Calculated properties

* GeSi3 in Pmma, -1% uniaxial strain along [100]: PBEsol E_strain 1.001 meV/atom, tension-positive uniaxial stress -1.554 GPa